According to r2SCAN+rVV10 and r2SCAN, CdZn3Se4 (P-4m2) has a largest shear thickness coupling k2 of 0.6 %, a largest clamped film e31f of 0.14 C/m² and a largest harvesting figure of 0.2 GPa. According to r2SCAN meta-GGA, AgBO₂ (silver metaborate) (I4̄2d, tetragonal) has a largest shear thickness coupling k2 of 0.2 %, a largest clamped film e31f of 0.17 C/m² and a largest harvesting figure of 0.25 GPa. According to r2SCAN and PBEsol+U, Sr₂MnHfS₅ (Cmc2₁, orthorhombic) has a largest shear thickness coupling k2 of 4.3 %, a largest clamped film e31f of 0.38 C/m² and a largest harvesting figure of 0.98 GPa. At the r2SCAN+U and HSE06 level, V₃W(PO₄)₆ (P1, triclinic) shows a largest shear thickness coupling k2 of 1.4 %, a largest clamped film e31f of 0.46 C/m² and a largest harvesting figure of 2.0 GPa.